low quartz (silicon(IV) oxide), Pt_Si, charge 0, spin 1, about C2 symmetry, nucleus: O with 2 Si at 1.60 to 1.61 Å, 3.99 Å from the atom with the most spin, mean of 2 alike / r2SCAN on HSE06 geometries / ¹⁷O C_Q: -4.92 MHz / site spin magnetisation (Voronoi-cell integration): 0.013 electrons
gas-phase reaction Te(OMe)2 → TeH(OMe) + HCHO / ωB97M-V//PBE0-D3(BJ) (remark: not checked against measurements) / reaction enthalpy at 298 K: 68.5 kJ/mol / ΔG (298 K, 1 bar): 20 kJ/mol / ΔG (500 K, 1 bar): -14 kJ/mol / ΔG (700 K, 1 bar): -48 kJ/mol
amorphous mixed oxide of indium, gallium and zinc in the atomic proportions 3:1:1, In atom (bonded to 5 O at 2.01 to 2.33 Å), non-defective cell, melt-quench realization 4 / HSE06 on r2SCAN geometries (remark: such values missed their lab check, which had only other elements; a learned potential made the glass) / ¹¹⁵In quadrupolar coupling constant C_Q: -375 MHz
oxygen vacancy in Mo(110)/a-Al2O3/Mo(110) stack, in amorphous Al2O3, 7.4 Å from the outermost electrode layer at interface 1, site with 3 Al nearest neighbours, areal density 8.9×10¹³ cm⁻² / r2SCAN (remark: one site in one model; another charge is nearly as low) / formal charge state of the defect at the electrode's E_F: 2 e / number of electrons transferred from the defect to the electrode (Bader): 0.65 / shortest Al···Al distance across the vacancy site: 3.11 Å
wolfram in Im-3m, Br trapped at a vacancy, exposed to HBr and H2 at 1 bar each, equilibrium vacancy population, compound formation suppressed / PBEsol on rescaled r2SCAN geometries (remark: not checked against measurements) / log₁₀ c_eq (dissolved Br atoms per host atom, T = 100 °C): -65.7 / log₁₀ c_eq (dissolved Br atoms per host atom, T = 400 °C): -38.2 / log₁₀ c_eq (dissolved Br atoms per host atom, T = 800 °C): -25.4
amorphous mixed oxide of indium, gallium and zinc in the atomic proportions 4:2:3, O atom (neighbours In at 2.16 Å (which has 5 O), In at 2.27 Å (5 O), In at 2.29 Å (6 O), In at 2.38 Å (6 O); 2.02 Å from the defect) at an O vacancy (charge +2; the missing O was bonded to 3 In and 1 Ga; nearest metals In at 2.0 Å, In at 2.4 Å, In at 2.7 Å, Ga at 2.9 Å and In at 3.2 Å) / HSE06 ΔSCF on r2SCAN geometries (remark: not checked against measurements; a learned potential made the glass; without the cell's charged background, about 0.2 eV higher per unit of positive charge) / O 1s BE shift vs. mean O BE of the defect-free film: 0.08 eV
Ti2AlC in P6_3/mmc, vacancy-mediated migration of Cu, on the Al sublattice, in a pair with one Al vacancy / optB86b-vdW on r2SCAN geometries (remark: the same calculation in r2SCAN missed its lab check; diffusion in real samples may be far faster) / Q with thermal equilibrium vacancies (relative to bulk Al): 3.74 eV
Al-terminated θ-CuAl2(110) / MnP-type NiSi(010) junction, bottom-to-top order, 4:3 surface-cell match, maximum strain 2.5%, 13° twist between close-packed rows of successive crystals / RPBE (remark: the same calculation in r2SCAN missed its lab check; an idealized interface) / W_ad (NiSi on CuAl2): 1.79 J/m2
indium gallium zinc oxide in P2/m, (Hf_In + Zn_Ga) complex, ordered cation sublattice, most stable configuration taken separately for each charge state / HSE06 (remark: the supercell may bias an open shell's anisotropy; not checked against measurements) / lowest principal value of the defect elastic dipole, q = +1, Fermi energy at the valence-band maximum (expansion positive): 1.1 eV / P_2 (principal elastic dipole components ordered P_1 ≤ P_2 ≤ P_3, positive = expansive), q = +1, E_F = E_VBM: 2.7 eV / largest principal value of the elastic dipole tensor in charge state +1 with the Fermi level at the VBM (positive for lattice expansion): 7.5 eV
gas-phase reaction RhCp(CO)2 + NH3 → Rh(NH2)(CO)2 + CpH / transition-state theory on CCSD(T)//PBE0-D3(BJ) (remark: not checked against measurements; the saddle lies below the separated products; the barrier from the reactants' complex may be much higher) / log10 k_eff (s⁻¹) per molecule at 100 Pa co-reactant pressure and 200 °C: -12.6 / log10 k_eff (s⁻¹) per molecule at 100 Pa co-reactant pressure and 300 °C: -10.0 / log10 k_eff (s⁻¹) per molecule at 100 Pa co-reactant pressure and 400 °C: -8.2
elemental rhodium in Fm-3m, free-standing 2.2 nm thick (111) film, at 300 K, for charge transport in the [1-21] direction in a slab of 10 atomic planes / PBEsol on rescaled r2SCAN geometries (remark: not checked against measurements; functionals differ widely on its moments) / ballistic conductance per unit width at E − E_F = -0.2 eV: 53.5 G₀/nm / ballistic conductance per unit width at E − E_F = -0.1 eV: 52.9 G₀/nm / ballistic conductance per unit width at E − E_F = +0.1 eV: 50.2 G₀/nm / ballistic conductance per unit width at E − E_F = +0.2 eV: 50.7 G₀/nm
the 180° domain wall on (10-10) in wurtzite Al0.750Lu0.250N, the zigzag inversion boundary IDB*, one random arrangement of 216 sites / r2SCAN+rVV10 / a-axis length of the single-domain crystal: 3.264 Å / single-domain lattice parameter c: 5.065 Å
pair of neutral Li and Pb atoms in vacuum, lowest electronic state found, classical scattering, repulsive part of the potential, vs. center-of-mass energy / scalar-relativistic CCSD(T) (remark: not checked against measurements) / MTCS at 100 eV: 2.46 Å² / MTCS at 300 eV: 1.31 Å² / MTCS at 1000 eV: 0.574 Å² / MTCS at 3000 eV: 0.241 Å²
interstitial H in the subsurface of Ni/Si-terminated NiSi(111), axes b < a < c, 1.3 H atoms/nm², most stable site 2.15 to 4.3 Å deep / rev-vdW-DF2 / maximum host-atom displacement: 0.18 Å / energy penalty for host lattice deformation: 0.18 eV
bare Ru(0001), reaction Hf(NMe2)4 → C8H23HfN4* + H* (by C-H scission; Hf(NMe2)4 = tetrakis(dimethylamido)hafnium) at a full inhibitor layer of bis(dimethylamino)dimethylsilane (bound by SiMe2(NMe2)2 → SiC6H17N2* + ½ H2; 1.9 per nm²), less one molecule per cell,, 1.57 nm² cell / r2SCAN+rVV10 (remark: an unconfirmed saddle) / Bader charge of the reacting Ru atom at the transition state: 0.06 e / Bader charge of the reacting C atom at the transition state: 0.20 e / Bader charge of the reacting H atom at the transition state: -0.03 e
conversion of surface-bound MoO2I2 and AlH3 into surface-bound AlH3I and MoO2I on Mo(110) / optB88-vdW//rev-vdW-DF2 (remark: this method puts whole depositions too far uphill; a bond is so stretched that an adsorbate may be little more than its pieces) / energy of reaction with all species adsorbed separately: 0.37 eV
GaN (space group P6_3mc) doped with 9.2×10²⁰ cm⁻³ of Ge replacing 2.08% of the Ga atoms, periodic neutral impurities, r2SCAN lattice of the undoped host, spin-orbit coupling neglected / HSE06 on r2SCAN geometries (remark: this method missed its lab check) / Fermi energy referenced to the VBM: 4.248 eV / increase in the optical gap ΔE_g,opt: 1.217 eV / electron effective mass from the plasma frequency: 0.399 m_0 / unscreened free-carrier plasma energy: 1.78 eV
interstitial B at the coincidence interface of NiAl(110) with bcc Ta(110), A = 0.70 nm² per solute, coincidence lattice of 2:3 surface meshes, azimuthal rotation 0°, Ta strained by 0.1% and 0.1% / PBEsol (remark: the same calculation in r2SCAN missed its lab check; an idealized interface, with no sites tried inside the Ta; the conductor would break within itself first) / effect of solute on work of separation, per solute atom, Rice-Wang (positive = cohesion-enhancing, negative = embrittling), Ta-side fracture surface carrying the solute: 1.15 eV
defect of charge +2 consisting of holes self-trapped as a peroxide in an amorphous oxide of indium, gallium and zinc in the atomic ratio 1:3:2, on atoms up to a few Å from a valence-band-edge O atom initially bound to Zn at 1.89 and 1.98 Å and to In at 2.04 Å / HISS (remark: a learned potential made the glass; not checked against measurements, and a related check on crystals missed; one site in one model) / (0/2+) transition level below the conduction band: 2.26 eV / (0/2+) transition level above the valence band: 1.42 eV
O at a subsurface interstitial site of Nb(110), O in its lowest-energy position at depths up to 2.15 Å, 1.6 atoms nm⁻² / BEEF-vdW on rescaled rev-vdW-DF2 geometries (remark: the same calculation in rev-vdW-DF2 missed its lab check on pure metals) / O incorporation energy referenced to gaseous H2O minus H2 (negative means exothermic): -0.77 eV / energy relative to adsorbed O: 1.61 eV
Ga2O3 (amorphous), O atom (bonded to 3 Ga; 2.70 Å from the defect) at interstitial H (charge -1; as H on metal; nearest metals Ga at 1.6 Å, Ga at 1.9 Å, Ga at 2.8 Å, Ga at 2.9 Å and Ga at 2.9 Å) / HSE06 on r2SCAN geometries (remark: such values missed their lab check; a learned potential made the glass; usually not the lowest form at this charge) / NQCC C_Q for ¹⁷O: 4.15 MHz
gas-phase dissociative ionization e⁻ + Nb(NtBu)H → Nb(NtBu) + H⁺ + 2 e⁻ / CCSD(T)//ωB97X-D3(BJ) (remark: not checked against measurements; some of this molecule's thresholds have a large triples correction) / E_th (thermochemical, 0 K): 16.45 eV
amorphous phase of GeO2, reaction Ge-O + H2O → Ge-OH + H-O of one molecule with one Ge-O bond, at the saddle point for breaking a typical 1.76 Å bond between the Ge under attack (4 O neighbors) and the leaving O (2 Ge neighbors, bond angle 126°) / r2SCAN+rVV10 (remark: a learned potential made the glass; the highest of 2 saddles) / imaginary frequency ν‡ with the rest of the glass network frozen: 560 cm-1 / Ge–O distance (attacked atom to leaving atom): 1.95 Å / distance of the molecule's oxygen atom from the attacked germanium atom: 1.99 Å / internuclear distance r from the transferred H to the O of the attacking molecule: 1.37 Å / O(leaving)–H(transferred) distance: 1.11 Å
single S-for-Mo substitution 2.4 Å under the terminating Si plane of Mo3Si(110) / RPBE on rescaled rev-vdW-DF2 geometries (remark: the same calculation in rev-vdW-DF2 missed its lab check on pure metals) / E_sub (S from H2S(g) − H2(g), Mo to Mo(s)): 2.39 eV / segregation energy relative to the equivalent site 4.1 Å below the surface (negative if this site is favored): 0.21 eV